First-principles data

gas-phase addition reaction of MoOCl3 with SiH2Cl2 giving Mo(SiH2ClO)Cl4
functional: transition-state theory with Eckart tunneling on CCSD(T)//ωB97X-D3(BJ)
remark: not checked against measurements; may be far slower at low pressure; its basis overbinds saddles with such heavy atoms, so the barrier is probably too low
log10 rate constant (cm3 molecule-1 s-1, 100 °C, high-P limit): -25.3
log10 rate constant (cm3 molecule-1 s-1, 200 °C, high-P limit): -23.3
log10 rate constant (cm3 molecule-1 s-1, 300 °C, high-P limit): -21.9
log10 rate constant (cm3 molecule-1 s-1, 400 °C, high-P limit): -21.0

gas-phase protolysis Ir(MeCp)(chd) + HBr → Ir(chd)Br + MeCpH, MeCpH: 1-methylcyclopentadiene, chd: 1,3-cyclohexadiene
functional: transition-state theory with Eckart tunneling on ωB97M-V//ωB97X-D3(BJ)
remark: this method missed its lab check on rates
log10 rate constant (cm3 molecule-1 s-1, 100 °C, high-P limit): -27.5
log10 rate constant (cm3 molecule-1 s-1, 200 °C, high-P limit): -24.6
log10 rate constant (cm3 molecule-1 s-1, 300 °C, high-P limit): -22.7
log10 rate constant (cm3 molecule-1 s-1, 400 °C, high-P limit): -21.4

gas-phase proton-transfer reaction SiH2FI + HF → SiH2F2 + HI
functional: transition-state theory with Eckart tunneling on PW6B95-D3(BJ)//ωB97X-D3(BJ)
remark: the same calculation in ωB97M-V missed its lab check on rates
log10 rate constant (cm3 molecule-1 s-1, 100 °C, high-P limit): -24.8
log10 rate constant (cm3 molecule-1 s-1, 200 °C, high-P limit): -22.3
log10 rate constant (cm3 molecule-1 s-1, 300 °C, high-P limit): -20.6
log10 rate constant (cm3 molecule-1 s-1, 400 °C, high-P limit): -19.4

abstraction reaction RuH2(PF3)4 + H → RuH(PF3)4 + H2 in the gas phase
functional: transition-state theory with Eckart tunneling on PBE0-D3(BJ)//ωB97X-D3(BJ)
remark: not checked against measurements
log10 rate constant (cm3 molecule-1 s-1, 100 °C, high-P limit): -10.1
log10 rate constant (cm3 molecule-1 s-1, 200 °C, high-P limit): -10.1
log10 rate constant (cm3 molecule-1 s-1, 300 °C, high-P limit): -10.1
log10 rate constant (cm3 molecule-1 s-1, 400 °C, high-P limit): -10.1

gas-phase reaction Ru(acac)2(CO) + SiH3NHSiH3 → RuH(N(SiH3)2)(acac)2(CO), second reactant: a molecular model of an imide bridge; surface modeled: silicon nitride; acac: acetylacetonate
functional: transition-state theory with Eckart tunneling on PW6B95-D3(BJ)//ωB97X-D3(BJ)
remark: not checked against measurements
log10 rate constant (cm3 molecule-1 s-1, 100 °C, high-P limit): -33.6
log10 rate constant (cm3 molecule-1 s-1, 200 °C, high-P limit): -29.9
log10 rate constant (cm3 molecule-1 s-1, 300 °C, high-P limit): -27.5
log10 rate constant (cm3 molecule-1 s-1, 400 °C, high-P limit): -25.7

gas-phase protolysis Ir(acac)3 + HI → Ir(acac)2I + Hacac, Hacac: acetylacetone (enol), acac: acetylacetonate
functional: transition-state theory with Eckart tunneling on ωB97M-V//ωB97X-D3(BJ)
remark: this method missed its lab check on rates
log10 rate constant (cm3 molecule-1 s-1, 100 °C, high-P limit): -26.3
log10 rate constant (cm3 molecule-1 s-1, 200 °C, high-P limit): -23.5
log10 rate constant (cm3 molecule-1 s-1, 300 °C, high-P limit): -21.7
log10 rate constant (cm3 molecule-1 s-1, 400 °C, high-P limit): -20.4

the gas-phase protolysis In(CH3)3 + CH3CH2OH → In(CH3CH2O)(CH3)2 + CH4
functional: transition-state theory with Eckart tunneling on CCSD(T)//ωB97X-D3(BJ)
remark: the same calculation in ωB97M-V missed its lab check on rates; its basis overbinds saddles with such heavy atoms, so the barrier is probably too low
log10 rate constant (cm3 molecule-1 s-1, 100 °C, high-P limit): -18.4
log10 rate constant (cm3 molecule-1 s-1, 200 °C, high-P limit): -17.8
log10 rate constant (cm3 molecule-1 s-1, 300 °C, high-P limit): -17.3
log10 rate constant (cm3 molecule-1 s-1, 400 °C, high-P limit): -16.9

gas-phase oxidative addition Rh(EtCp)(CO) + CH3OH → RhH(CH3O)(EtCp)(CO)
functional: transition-state theory with Eckart tunneling on PBE0-D3(BJ)//ωB97X-D3(BJ)
remark: the same calculation in ωB97M-V missed its lab check on rates; may be far slower at low pressure
log10 rate constant (cm3 molecule-1 s-1, 100 °C, high-P limit): -15.9
log10 rate constant (cm3 molecule-1 s-1, 200 °C, high-P limit): -15.8
log10 rate constant (cm3 molecule-1 s-1, 300 °C, high-P limit): -15.6
log10 rate constant (cm3 molecule-1 s-1, 400 °C, high-P limit): -15.5

gas-phase ligand exchange Rh(C2H4)2(acac) + GeH4 → RhH(C2H4)2 + GeH3OC(CH3)(CHC(CH3)(O)), acac: acetylacetonate
functional: transition-state theory with Eckart tunneling on ωB97M-V//ωB97X-D3(BJ)
remark: not checked against measurements; a far lower saddle may exist
log10 rate constant (cm3 molecule-1 s-1, 100 °C, high-P limit): -31.9
log10 rate constant (cm3 molecule-1 s-1, 200 °C, high-P limit): -27.9
log10 rate constant (cm3 molecule-1 s-1, 300 °C, high-P limit): -25.3
log10 rate constant (cm3 molecule-1 s-1, 400 °C, high-P limit): -23.5

the gas-phase addition WO2Cl2 + HBr → WO(OH)BrCl2
functional: transition-state theory with Eckart tunneling on PBE0-D3(BJ)//ωB97X-D3(BJ)
remark: not checked against measurements; part of the path wasn't followed, so the barrier may be higher; may be far slower at low pressure
log10 rate constant (cm3 molecule-1 s-1, 100 °C, high-P limit): -16.9
log10 rate constant (cm3 molecule-1 s-1, 200 °C, high-P limit): -16.3
log10 rate constant (cm3 molecule-1 s-1, 300 °C, high-P limit): -15.8
log10 rate constant (cm3 molecule-1 s-1, 400 °C, high-P limit): -15.4

gas-phase reaction Hf(MeCp)2(CH3)2 + cyclo[OSiH2OSiH2] → Hf(OSiH2OSiH2(cyclo[C(CH3)CHCHCHCH]))(MeCp)(CH3)2, second reactant: a molecular model of a siloxane ring of two Si; surface modeled: silica
functional: transition-state theory with Eckart tunneling on PBE0-D3(BJ)//ωB97X-D3(BJ)
remark: not checked against measurements; part of the path wasn't followed, so the barrier may be higher
log10 rate constant (cm3 molecule-1 s-1, 100 °C, high-P limit): -26.1
log10 rate constant (cm3 molecule-1 s-1, 200 °C, high-P limit): -23.8
log10 rate constant (cm3 molecule-1 s-1, 300 °C, high-P limit): -22.3
log10 rate constant (cm3 molecule-1 s-1, 400 °C, high-P limit): -21.2

gas-phase oxidative addition MoCp2 + GeH4 → MoH(GeH3)Cp2
functional: transition-state theory with Eckart tunneling on r²SCAN-D4//ωB97X-D3(BJ)
remark: the same calculation in ωB97M-V missed its lab check on rates; spin-contaminated; needs a change of spin, so may be far slower; another path, which needs no crossing of spins, may set the rate; may be far slower at low pressure
log10 k (k in cm³ molecule⁻¹ s⁻¹, 100 °C, singlet path, high-pressure limit): -17.1
log10 k (k in cm³ molecule⁻¹ s⁻¹, 200 °C, singlet path, high-pressure limit): -16.2
log10 k (k in cm³ molecule⁻¹ s⁻¹, 300 °C, singlet path, high-pressure limit): -15.5
log10 k (k in cm³ molecule⁻¹ s⁻¹, 400 °C, singlet path, high-pressure limit): -15.0

the gas-phase ligand exchange TaH(CH3)3Cl + SiH4 → TaH2(CH3)3 + SiH3Cl
functional: transition-state theory with Eckart tunneling on ωB97M-V//ωB97X-D3(BJ)
remark: not checked against measurements
log10 rate constant (cm3 molecule-1 s-1, 100 °C, high-P limit): -26.2
log10 rate constant (cm3 molecule-1 s-1, 200 °C, high-P limit): -23.5
log10 rate constant (cm3 molecule-1 s-1, 300 °C, high-P limit): -21.8
log10 rate constant (cm3 molecule-1 s-1, 400 °C, high-P limit): -20.5

gas-phase proton-transfer reaction HfFI3 + HI → HfI4 + HF
functional: transition-state theory with Eckart tunneling on PBE0-D3(BJ)//ωB97X-D3(BJ)
remark: the same calculation in ωB97M-V missed its lab check on rates
log10 rate constant (cm3 molecule-1 s-1, 100 °C, high-P limit): -18.8
log10 rate constant (cm3 molecule-1 s-1, 200 °C, high-P limit): -17.8
log10 rate constant (cm3 molecule-1 s-1, 300 °C, high-P limit): -17.1
log10 rate constant (cm3 molecule-1 s-1, 400 °C, high-P limit): -16.5

homogeneous gas reaction GeH4 + NH2 → GeH3 + NH3 (abstraction route)
functional: transition-state theory with Eckart tunneling on ωB97M-V//ωB97X-D3(BJ)
log10 rate constant (cm3 molecule-1 s-1, 100 °C, high-P limit): -13.0
log10 rate constant (cm3 molecule-1 s-1, 200 °C, high-P limit): -12.6
log10 rate constant (cm3 molecule-1 s-1, 300 °C, high-P limit): -12.3
log10 rate constant (cm3 molecule-1 s-1, 400 °C, high-P limit): -12.0

protolysis of Rh(C4H6)Cp with CH3SH in the gas phase, yielding Rh(CH2CHCHCH2)(CH3S) + CpH
functional: transition-state theory with Eckart tunneling on PBE0-D3(BJ)//ωB97X-D3(BJ)
remark: the same calculation in ωB97M-V missed its lab check on rates; part of the path wasn't followed, so the barrier may be higher
log10 rate constant (cm3 molecule-1 s-1, 100 °C, high-P limit): -26.0
log10 rate constant (cm3 molecule-1 s-1, 200 °C, high-P limit): -23.3
log10 rate constant (cm3 molecule-1 s-1, 300 °C, high-P limit): -21.7
log10 rate constant (cm3 molecule-1 s-1, 400 °C, high-P limit): -20.6

the gas-phase protolysis Pt(CH3)(NH2)(CO)2 + NH3 → Pt(NH2)2(CO)2 + CH4
functional: transition-state theory with Eckart tunneling on r²SCAN-D4//ωB97X-D3(BJ)
remark: the same calculation in ωB97M-V missed its lab check on rates
log10 rate constant (cm3 molecule-1 s-1, 100 °C, high-P limit): -39.3
log10 rate constant (cm3 molecule-1 s-1, 200 °C, high-P limit): -34.0
log10 rate constant (cm3 molecule-1 s-1, 300 °C, high-P limit): -30.4
log10 rate constant (cm3 molecule-1 s-1, 400 °C, high-P limit): -27.9

gas-phase reaction Ru(EtCp)(dmpd) + Si(NH2)4 → Ru(dmpd)(NH2) + Si(NH2)3(cyclo[C(CH2CH3)CHCHCHCH]), second reactant: a molecular model of an amino group; surface modeled: silicon nitride; dmpd: 2,4-dimethylpentadienyl
functional: transition-state theory with Eckart tunneling on ωB97M-V//ωB97X-D3(BJ)
remark: not checked against measurements; another of the model's groups binds in the highest saddle, which may lie too low; a lower saddle may exist
log10 rate constant (cm3 molecule-1 s-1, 100 °C, high-P limit): -50.5
log10 rate constant (cm3 molecule-1 s-1, 200 °C, high-P limit): -41.9
log10 rate constant (cm3 molecule-1 s-1, 300 °C, high-P limit): -37.5
log10 rate constant (cm3 molecule-1 s-1, 400 °C, high-P limit): -34.4

gas-phase oxidative addition of N2H4 to CuI to form Cu(NH2)2I
functional: transition-state theory with Eckart tunneling on PW6B95-D3(BJ)//ωB97X-D3(BJ)
remark: the same calculation in ωB97M-V missed its lab check on rates; spin-contaminated; part of the path wasn't followed, so the barrier may be higher; may be far slower at low pressure; the pair may be trapped as a complex
log10 rate constant (cm3 molecule-1 s-1, 100 °C, high-P limit): -17.0
log10 rate constant (cm3 molecule-1 s-1, 200 °C, high-P limit): -16.2
log10 rate constant (cm3 molecule-1 s-1, 300 °C, high-P limit): -15.7
log10 rate constant (cm3 molecule-1 s-1, 400 °C, high-P limit): -15.3

the gas-phase oxidative addition IrH(PF3)3 + SiH2Cl2 → IrH(SiH2Cl)Cl(PF3)3
functional: transition-state theory with Eckart tunneling on PW6B95-D3(BJ)//ωB97X-D3(BJ)
remark: the same calculation in ωB97M-V missed its lab check on rates; may be far slower at low pressure
log10 rate constant (cm3 molecule-1 s-1, 100 °C, high-P limit): -19.3
log10 rate constant (cm3 molecule-1 s-1, 200 °C, high-P limit): -18.7
log10 rate constant (cm3 molecule-1 s-1, 300 °C, high-P limit): -18.3
log10 rate constant (cm3 molecule-1 s-1, 400 °C, high-P limit): -18.0

the gas-phase protolysis GaClF2 + HCl → GaCl2F + HF
functional: transition-state theory with Eckart tunneling on r²SCAN-D4//ωB97X-D3(BJ)
remark: the same calculation in ωB97M-V missed its lab check on rates; overstated, as the saddle lies below the reactants
log10 rate constant (cm3 molecule-1 s-1, 100 °C, high-P limit): -9.4
log10 rate constant (cm3 molecule-1 s-1, 200 °C, high-P limit): -9.4
log10 rate constant (cm3 molecule-1 s-1, 300 °C, high-P limit): -9.6
log10 rate constant (cm3 molecule-1 s-1, 400 °C, high-P limit): -9.9

MoO(CH3)2Cl2 + Al(CH3)3 → MoO(CH3)3Cl + Al(CH3)2Cl (gas-phase ligand exchange)
functional: transition-state theory with Eckart tunneling on PW6B95-D3(BJ)//ωB97X-D3(BJ) (ωB97X-V for some structures)
remark: not checked against measurements; overstated, as the saddle lies below the reactants
log10 rate constant (cm3 molecule-1 s-1, 100 °C, high-P limit): -12.3
log10 rate constant (cm3 molecule-1 s-1, 200 °C, high-P limit): -13.0
log10 rate constant (cm3 molecule-1 s-1, 300 °C, high-P limit): -13.5
log10 rate constant (cm3 molecule-1 s-1, 400 °C, high-P limit): -13.8

the gas-phase oxidative addition Rh(acac)(cod) + CH4 → RhH(acac)(CH3)(cod), acac: acetylacetonate, cod: 1,5-cyclooctadiene
functional: transition-state theory with Eckart tunneling on r²SCAN-D4//ωB97X-D3(BJ)
remark: the same calculation in ωB97M-V missed its lab check on rates; may be far slower at low pressure
log10 rate constant (cm3 molecule-1 s-1, 100 °C, high-P limit): -32.9
log10 rate constant (cm3 molecule-1 s-1, 200 °C, high-P limit): -28.7
log10 rate constant (cm3 molecule-1 s-1, 300 °C, high-P limit): -25.9
log10 rate constant (cm3 molecule-1 s-1, 400 °C, high-P limit): -23.8

the gas-phase protolysis MoCl4 + PH3 → Mo(PH2)Cl3 + HCl
functional: transition-state theory with Eckart tunneling on PBE0-D3(BJ)//ωB97X-D3(BJ)
remark: the same calculation in ωB97M-V missed its lab check on rates
log10 rate constant (cm3 molecule-1 s-1, 100 °C, high-P limit): -23.1
log10 rate constant (cm3 molecule-1 s-1, 200 °C, high-P limit): -21.0
log10 rate constant (cm3 molecule-1 s-1, 300 °C, high-P limit): -19.5
log10 rate constant (cm3 molecule-1 s-1, 400 °C, high-P limit): -18.5